r²SCAN+rVV10 run on CuS2(110) deposited on SnO2(100) finished: minimum distance across the interface d_min = 2.05 angstrom, interfacial dipole energy = -0.875 eV
r²SCAN+rVV10 with HSE06 band edges run on MgBr2(0001)/Ag2GeS3(110) junction, coincidence cell 2 finished: valence band offset (film relative to the substrate) = -1.65 eV, conduction band offset (film relative to the substrate) = 2.19 eV
r²SCAN+rVV10 run on P63mc PbI2(0001) [4H polytype] on P-3m1 CaCd2Sb2(0001) finished: work of separation = 0.272 J/m², minimum distance across the interface d_min = 3.24 angstrom, interfacial dipole energy = -0.358 eV
r²SCAN+rVV10 run on Ge(100) deposited on PbTe(100) finished: work of separation = 0.796 J/m², minimum distance across the interface d_min = 2.69 angstrom, interfacial dipole energy = 0.585 eV
r²SCAN+rVV10 run on P63mc AlN(10-10) on Pnma Ca2Sn(001), fit 3 finished: work of separation = 1.53 J/m², minimum distance across the interface d_min = 2.29 angstrom, interfacial dipole energy = 0.203 eV
r²SCAN+rVV10 run on Pm-3m HfRu(110) on Pm-3m BaSnO3(100), fit 3 (remark: this method failed a lab check: work of separation) finished: work of separation = 3.28 J/m²
PBEsol run on VCr2C2 [No. 63] finished: ΔE_f = -0.28 eV/atom
r²SCAN+rVV10 run on MoSi2(001) deposited on HgIn(11-20) finished: work of separation = 1.56 J/m², minimum distance across the interface d_min = 2.58 angstrom, contact potential V_c = 0.596 eV